compound & symmetry & method & valence-band spin-splitting energy [meV] & valence-band spin-splitting strength α$_{v}$ [eV Å] & CB spin splitting [meV] & k-linear conduction-band spin-splitting coefficient [eV Å] \\
\hline
AcMgSnBr & R-3m & r2SCAN+SOC & 0.00 & 0.00 & 0.00 & 0.00 \\